the reaction Ru(Cp)* → Ru(cyclo[CCHCHCHCH])* + H* on Ru(10-15) / harmonic transition-state theory on rev-vdW-DF2 (remark: this method missed its lab check on barriers; the barrier may be far too high, as the path may not begin at the reactant's lowest pose) / log10(k_f/s⁻¹) at 200 °C: 3.8 / log10(k_f/s⁻¹) at 300 °C: 5.4 / log10(k_f/s⁻¹) at 400 °C: 6.6 / log10 of the reverse rate coefficient in s⁻¹ per surface site at 300 °C, for unit coverages of the reacting species: 4.6
O-transfer step from adsorbed MoOF₂ to the Mo(110) surface, MoOF₂* → MoF₂* + O* / harmonic transition-state theory on r²SCAN+rVV10//rev-vdW-DF2 (remark: the same calculation in rev-vdW-DF2 missed its lab check on barriers; the saddle has no imaginary mode on a rigid slab; the barrier may be too low, as DFT didn't follow the whole path) / log10(k_f/s⁻¹) at 200 °C: 9.9 / log10(k_f/s⁻¹) at 300 °C: 10.3 / log10(k_f/s⁻¹) at 400 °C: 10.7 / log10 of the reverse rate coefficient in s⁻¹ per surface site at 300 °C, for unit coverages of the reacting species: 4.4
the reaction CH2NH2* → CHNH2* + H* on Rh(111) / harmonic transition-state theory on rev-vdW-DF2 (remark: this method missed its lab check on barriers) / log10(k_f/s⁻¹) at 200 °C: 8.8 / log10(k_f/s⁻¹) at 300 °C: 9.5 / log10(k_f/s⁻¹) at 400 °C: 10.0 / log10 of the reverse rate coefficient in s⁻¹ per surface site at 300 °C, for unit coverages of the reacting species: 7.7